* rhombohedral potassium iodate [R3m, #160]: r²SCANh E_form -0.95 eV per atom [observed: KIO3 (P1): formation enthalpy = -508 kJ/mol, or -1.05 eV/atom (298 K)]